A surface In atom (bonded to 3 P, and to O of the adsorbate; 0.5 Å below the adsorbate-free surface's top heavy atom) beside intact adsorbed HCOOH on clean (110)-oriented InP surface (coverage 0.68 × 10¹⁴ cm⁻²) was studied in HSE06 ΔSCF on r2SCAN+rVV10 geometries (remark: its lab check passed, but had no case like this; its calibration, in a metal, may not carry over), where its In 3d5/2 BE (vs. E_vac of the adsorbate-free surface, one-point calibration to experiment) equals 449.32 eV. Within LDA on r2SCAN+rVV10 geometries, a polar Pca2_1 Hf0.5Zr0.5O2(001) slab between the (110) faces of two tungsten electrodes shorted together (8 cation planes thick, ordered alloy, bcc W strained to fit the film, abrupt single-domain model, polarization counted from cubic fluorite, with Sr in place of all the outermost cations and 1 O removed for each outermost cation at its top interface, at the top electrode) (remark: the same calculation in r2SCAN+rVV10 missed its lab check; includes any change in the interface's bonding) is found to have a Φn(P away from electrode) − Φn(P toward electrode) of -1.41 eV. A recoiling As atom in ordered In0.5Ga0.5As (CuAu-ordered zinc blende structure, bonded to 2 Ga and 2 In, 144-atom cell at 0 K, kicked along [1 -0.15 -0.7], 42° from pointing at a bonded neighbour, on a line that passes 1.1 Å from the As atom 4.2 Å ahead) was studied in r2SCAN molecular dynamics (remark: not checked against measurements), where its stored defect energy after relaxation (15.7 eV PKA) equals 5.70 eV and its stored defect energy after relaxation (17.2 eV PKA) equals 5.38 eV. Within r2SCAN meta-GGA, the recoil ejection of HfF from the surface of m-HfO2(-111) (bare, then O exchanged for 2 F, 3.1/nm²) (kick away from the surface along its normal, on HfF as a whole incl. bridging ligands, 4 Hf-O, 2 Hf-F and 1 F-Hf anchoring bonds, Hf 1.78 Å below the topmost atom, 1.31 nm² cell, 0 K) is found to have a mean Hf-O bond length between it and the substrate before the kick of 2.08 Å, a mean Hf-F bond length between it and the substrate before the kick of 2.27 Å, a F–Hf internuclear separation for the bond holding it to the surface before the recoil is applied of 2.15 Å, an initial Hf-F bond length within the group of 2.10 Å, a summed Bader atomic charges of the moiety before the momentum kick of 1.96 e and a pre-kick Bader charge of the kicked Hf of 2.70 e. Within r2SCAN with HSE06 band edges, Er on Nb's site in B-Nb2O5 (C2/c) (remark: the host's gap is unsure; the carriers probably lie mostly on the host's atoms; 4f levels left out) is found to have a (-2/0) thermodynamic transition level above the valence band edge of 1.44 eV and a (-2/0) thermodynamic transition level below the conduction band edge of 2.62 eV. Within rev-vdW-DF2, subsurface interstitial F under the Pd(111) surface (1.7 F atoms/nm², most stable site 2.15 to 4.3 Å deep) (remark: this method missed its lab check on pure metals; a host atom moved far off its site) is found to have an E_abs of F (gas ref. HF − 0.5 H2, exothermic negative) of 3.42 eV and a relative energy (on-surface fluorine taken as zero) of 2.98 eV. A surface Ta atom (bonded to 3 N, and to N and Si of the adsorbate; 0.1 Å above the adsorbate-free surface's top heavy atom) beside reacted SiMe2(NMe2)2 (split into C4H12NSi (on Ta) and C2H6N (on Ta)) on bare θ-TaN(0001), ending in Ta (coverage 1.12 per nm²) was studied in r2SCAN ΔSCF on r2SCAN+rVV10 geometries (remark: its lab check passed, but had no case like this; the surface is metastable, as it has a lower form; its calibration, in a metal, may not carry over; other products may be lower), where its EB(Ta 4f7/2) (EF = 0, calibrated to one experimental line) equals 22.82 eV. A phosphorus-for-silicon substitution paired with a silicon vacancy in zircon (ZrSiO4) (charge -3, Cs symmetry, local vibrational mode: the only one) was studied in HSE06 at r2SCAN's lattice (remark: its lab check passed, but had no case like this; may lie within the host's longitudinal optical band), where its harmonic frequency equals 1148 1/cm. Within harmonic transition-state theory on rev-vdW-DF2, the loss of one H atom from adsorbed (CH3)3CNH2 to the Ru(0001) surface, leaving CH3C(CH2)(CH3)NH2* and H*, at a CH3 precoverage of 5.9 per nm² (slab cell with a surface area of 1.02 nm²) (remark: this method missed its lab check on clean surfaces' barriers; may be too fast, as any rise to the separated fragments isn't counted) is found to have a log10 k_fwd (s⁻¹) at 200 °C of 6.6, a log10 k_fwd (s⁻¹) at 300 °C of 7.6 and a log10 k_fwd (s⁻¹) at 400 °C of 8.4. diffusion of silicon in bulk aluminum was studied in RPBE (remark: the same calculation in r2SCAN missed its lab check), where its Arrhenius activation energy for diffusion, including any point-defect formation term equals 1.11 eV. Within LAK on r2SCAN geometries, a Ga atom (neighbours O at 1.85, 1.87 and 1.90 Å; nearest metal Zn at 2.78 Å; 1.83 Å from the defect) with the most spin in its sphere at an O vacancy holding one H (charge 0; as H on metal; the missing O was bonded to 1 In, 1 Ga and 1 Zn; nearest metals Zn at 1.7 Å, Ga at 1.8 Å, In at 2.3 Å, Zn at 3.4 Å and Zn at 3.5 Å) in amorphous multicomponent oxide with In, Ga and Zn cations in a mole ratio of 5:1:6 (remark: not checked against measurements; a learned potential made the glass; it may ionize in a larger cell; the isotropic part lacks core polarization; this form is never the stable one in HSE06) is found to have an isotropic component of the ⁶⁹Ga hyperfine coupling tensor of 1820 MHz, a smallest-magnitude principal component of the ⁶⁹Ga HFC tensor of 1747 MHz, an intermediate-magnitude principal value of the ⁶⁹Ga hyperfine tensor of 1749 MHz and a largest-magnitude ⁶⁹Ga A-tensor principal component of 1965 MHz. the reactant adduct in the vapor-phase ligand-exchange step Nb(CH3)3F2 + Al(CH3)3 → Nb(CH3)4F + Al(CH3)2F (multiplicity = 1) was studied in r2SCAN-D4//ωB97X-D3(BJ) (remark: not checked against measurements), where its enthalpy minus the summed enthalpies of the isolated reactants, all at 298 K equals -58.9 kJ mol⁻¹. An In atom (in C2H6In; bonded to 2 C, and to Si of the surface) of the adsorbed product of the step Si-H* + InMe3 → Si-InMe2* + CH4 on Si0.5Ge0.5(100)-2×1 with 1 ML of H (one on every dimer atom) (coverage 0.82 × 10¹⁴ cm⁻²) was studied in r2SCAN+rVV10 (remark: one random arrangement of the alloy; the product may have lower forms), where its minimum bond distance r_min(In–C) equals 2.16 Å, its longest In–C bond equals 2.17 Å, its adsorbate–surface In–Si bond length equals 2.61 Å and its z coordinate relative to the highest non-hydrogen atom of the slab without adsorbate equals 2.0 Å. Ge on Pt's site at the 1/2⟨110⟩ 60° dislocation in Pt (No. 225) (b = 1/2⟨110⟩, line direction ⟨110⟩, slip plane (111), defect spacing of 8.3 Å along the line) was studied in DFT (PBEsol) (remark: the same calculation in r2SCAN missed its lab check in other metals), where its binding energy to the dislocation (positive = attractive) equals 0.58 eV. Within HSE06 on r2SCAN+rVV10 geometries, Ca-doped polar orthorhombic ZrO2 (Pca2₁) with Ca on 6.25% of cation sites and charge-compensating vacancies on 3.12% of O sites (epitaxially strained to the (001) plane of the polar phase at 0% biaxial strain, in its own lowest-energy orientation, single Zr30Ca2O62 SQS) (remark: not checked against measurements; the polar phase is strongly distorted; the best-oriented polar phase is strongly distorted) is found to have a film energy relative to the polar orthorhombic phase (Pca2_1) film of 0.0 meV per formula unit. Within ωB97M-V/SMD//B3LYP-D4, the aqueous cleavage of the Si-N bond of Si(NH2)2(OH)-NHSiH3 (a cluster model of silicon nitride) by HF (1 further explicit water, etchant at 1 mol/L, associative path) (remark: this method missed its lab check; probably overstates the barrier, as another protonated group would leave first; ωB97M-V's Si-N barriers are far below those from measured etch rates) is found to have a ΔG‡(25 °C, largest rise from reactants or any earlier minimum) of 76.8 kJ mol⁻¹, a log10 of the Eyring rate constant per bond (s⁻¹) at 25 °C and 1 M etchant of -0.7 and a per-bond log_10(k_TST/L mol⁻¹ s⁻¹) at 25 °C in the dilute limit of 9.1. Within HISS, a nitrogen-for-oxygen substitution in ordered Hf0.5Zr0.5O2 (No. 7) (at an O site coordinated by 2 Hf and 1 Zr (mean distance 2.11 Å), magnetic moment 1 μB in charge state 0 and 0 μB in charge state -1, metastable configuration in charge state -1) (remark: one charge is never the lowest (negative U); this method missed its lab check) is found to have a (-1/0) thermodynamic transition level above the valence band edge of 2.97 eV and a (-1/0) thermodynamic transition level below the conduction band edge of 3.53 eV. H2 adsorbed on GaN(0001), with NH2 on three in four of the top Ga atoms and NH3 on the rest (coverage 0.95 per nm², intact) was studied in r2SCAN+rVV10 (remark: the slab has an unscreened polarization field), where its shortest non-bonded adsorbate H to surface N distance equals 2.79 Å and its maximum adsorption-induced H–H bond length change equals 0.004 Å. A tin-for-indium substitution paired with an oxygen vacancy in c-In2O3 (In sublattice position coordinated by 6 O atoms, mean separation 2.19 Å, total spin magnetization 0 μB (charge state +3), 1 μB (charge state +2)) was studied in DD-r2SCAN (remark: one charge is never the lowest (negative U); the pair isn't bound at some charges), where its total mass-weighted distortion ΔQ (+3/+2) equals 2.50 amu^½ Å and its largest atomic displacement between the +3 and +2 charge states equals 0.17 Å. Within r2SCAN meta-GGA, an O atom (bonded to 2 In and 2 Zn at 1.93 to 2.26 Å) in amorphous indium zinc oxide with an atomic In:Zn ratio of 1:2 (melt-quench model no. 5, without defects) (remark: such values missed their lab check; a learned potential made the glass) is found to have an oxygen-17 quadrupolar coupling C_Q of 2.69 MHz and a quadrupolar asymmetry parameter ηQ of 0.63. the ligand-exchange pathway from W(CH3)F5 + Al(CH3)3 to W(CH3)2F4 + Al(CH3)2F in the gas phase was studied in transition-state theory with Eckart tunneling on PBE0-D3(BJ)//ωB97X-D3(BJ) (ωB97X-V for some structures) (remark: not checked against measurements; in ωB97M-V at 300 °C it's limited by collisions, so only an upper bound; overstated, as the saddle lies below the reactants), where its log10 of the high-pressure-limit rate constant (cm³ molecule⁻¹ s⁻¹) at 100 °C equals -9.5, its log10 of the high-pressure-limit rate constant (cm³ molecule⁻¹ s⁻¹) at 200 °C equals -9.5, its log10 of the high-pressure-limit rate constant (cm³ molecule⁻¹ s⁻¹) at 300 °C equals -9.5 and its log10 of the high-pressure-limit rate constant (cm³ molecule⁻¹ s⁻¹) at 400 °C equals -9.8. A carbon-for-lanthanum substitution in hexagonal La2O3 (No. 164) (q = +1, at 4-, 4- and 4-fold coordinated O sites, C1 symmetry) was studied in RPBE at r2SCAN's lattice (remark: the structure may be metastable in r2SCAN), where its average C–O bond length over 3 bonds to the defect C equals 1.312 Å. Magnesium diffusion by exchange with a vacancy in Ta2C (No. 164) (at a Ta lattice site with a paired Ta vacancy, rich limits bounded by the pure elements or by spontaneously forming vacancies, no competing compounds included) was studied in PBEsol on r2SCAN geometries (remark: the same calculation in r2SCAN missed its lab check; diffusion in real samples may be far faster), where its Q with thermal equilibrium vacancies (Ta-rich limit) equals 8.58 eV and its Q with thermal equilibrium vacancies (C-rich limit) equals 7.58 eV. Within CCSD(T) with measured sublimation enthalpies and rev-vdW-DF2's formation energy of the solid, the reaction Cu(P(CH3)3)(acac)(g) + 3 Al(CH3)3(g) → CuAl2(s) + Al(acac)(CH3)2(g) + P(CH3)3(g) + 7/3 CH3CCH(g) + 35/6 H2(g) (acac: acetylacetonate) is found to have a heat of reaction at 298 K (ΔH) of 3.32 eV.